Calculated properties

orthorhombic TeO2(010) surface (No. 43) (film thickness 10.6 Å) was studied in r2SCAN meta-GGA, where its surface energy per unit area equals 0.48 J m-2.

orthorhombic CoNiGe(110) surface (No. 26) (film thickness 10.0 Å) was studied in PET-OMat-S (machine-learned potential), where its surface energy per unit area equals 1.80 J m-2.

monoclinic Ge4SeTe3(110) surface (No. 13) (film thickness 10.4 Å) was studied in PET-OMat-S (machine-learned potential) (remark: doubtful: the cells may differ in a second way, such as a distortion that only some of them made, so their differences needn't come from the stated change), where its surface energy per unit area equals 0.13 J m-2.

tetragonal Sr2SnSb2(100) surface (No. 127) (film thickness 8.2 Å) was studied in MS-B86bl (remark: doubtful: it includes the strain energy of another functional's geometry), where its surface energy per unit area equals 0.47 J m-2.

The (001) surface of CaZnSn (Pnma) (15.9 Å film) was studied in AM05 (remark: doubtful: it includes the strain energy of another functional's geometry), where its surface energy per unit area equals 1.06 J m-2.

Within r²SCAN+SOC, the (010) surface of NbV2W3Mo6 (Cmmm) (4.7 Å film) (remark: doubtful: it includes the strain energy of another functional's geometry) is found to have a surface energy per unit area of 3.76 J m-2.

Within MACE-MPA-0 (machine-learned potential), tetragonal LaCoSb2(101) surface (No. 129) (film thickness 8.0 Å) is found to have a surface energy per unit area of 0.59 J m-2.

monoclinic La6P5S(010) surface (No. 12) (film thickness 18.9 Å) was studied in SOGGA (remark: doubtful: it includes the strain energy of another functional's geometry), where its surface energy per unit area equals 1.43 J m-2.

Within r²SCAN+SOC, marcasite-type RuN2(001) surface (film thickness 5.3 Å) is found to have a surface energy per unit area of 1.59 J m-2.

Within PET-MAD-S 1.6 (machine-learned potential), trigonal Mg2HgZnTe4(11-20) surface (No. 156) (film thickness 9.0 Å) is found to have a surface energy per unit area of 0.27 J m-2.

Within vdW-DF2, the (010) surface of In2MnNiO6 (P21/c) (10.6 Å film) (remark: doubtful: it includes the strain energy of another functional's geometry) is found to have a surface energy per unit area of 1.20 J m-2.

orthorhombic K3NbSe2Te2(110) surface (No. 42) (film thickness 12.1 Å) was studied in DFT (PBEsol), where its surface energy per unit area equals 0.19 J m-2.

orthorhombic NaAuO2(100) surface (No. 63) (film thickness 5.4 Å) was studied in HISS (remark: doubtful: it includes the strain energy of another functional's geometry), where its surface energy per unit area equals 0.23 J m-2.

tetragonal Ag4Al(110) surface (No. 87) (film thickness 9.0 Å) was studied in WC (remark: doubtful: it includes the strain energy of another functional's geometry), where its surface energy per unit area equals 1.26 J m-2.

monoclinic Au8InSn2(100) surface (No. 12) (film thickness 14.7 Å) was studied in DFT-LDA (remark: doubtful: it includes the strain energy of another functional's geometry), where its surface energy per unit area equals 0.99 J m-2.

Within SevenNet-0 (machine-learned potential), tetragonal YScN2(001) surface (No. 141) (film thickness 9.3 Å) is found to have a surface energy per unit area of 1.04 J m-2.

tetragonal GdAu2Si2(100) surface (No. 139) (film thickness 8.5 Å) was studied in DFT (PBEsol), where its surface energy per unit area equals 1.32 J m-2.

hexagonal Ni6Zn2Ge(10-10) surface (No. 189) (film thickness 5.9 Å) was studied in vdW-DF2 (remark: doubtful: it includes the strain energy of another functional's geometry), where its surface energy per unit area equals 1.16 J m-2.

Within HSE06 hybrid DFT, trigonal AlBNP(11-20) surface (No. 156) (film thickness 7.9 Å) is found to have a surface energy per unit area of 1.39 J m-2.

Within r²SCAN+D4, the (100) surface of Fr4OCl2 (I4/mmm) (11.6 Å film) is found to have a surface energy per unit area of 0.11 J m-2.

scheelite-type LuPO4(001) surface (film thickness 8.2 Å) was studied in HISS (remark: doubtful: it includes the strain energy of another functional's geometry), where its surface energy per unit area equals 0.84 J m-2.

Within HISS, trigonal Ac2S2Te(11-20) surface (No. 164) (film thickness 9.7 Å) (remark: doubtful: it includes the strain energy of another functional's geometry) is found to have a surface energy per unit area of 0.69 J m-2.

tetragonal CoNi5(110) surface (No. 123) (film thickness 3.5 Å) was studied in HSE12 (remark: doubtful: it includes the strain energy of another functional's geometry), where its surface energy per unit area equals 1.22 J m-2.

tetragonal Ni2CuAl3(110) surface (No. 123) (film thickness 6.1 Å) was studied in SevenNet-l3i5 (machine-learned potential), where its surface energy per unit area equals 1.45 J m-2.